Computed values

At the LDA+SOC level, In2Te [P6_3/mmc] (fixed In2Se cell) shows an average DOS within approximately ±0.2 eV of the Fermi level of 0.412 states/eV per atom.

At the r2SCAN+D3(BJ) level, Sc3SiS2 [Immm] (-0.5% (001) biaxial strain) shows an average DOS within approximately ±0.2 eV of the Fermi level of 0.286 states/eV per atom, an E(ε) − E(0) of 0.597 meV per atom and a mean biaxial stress (tension positive) of -1.059 GPa.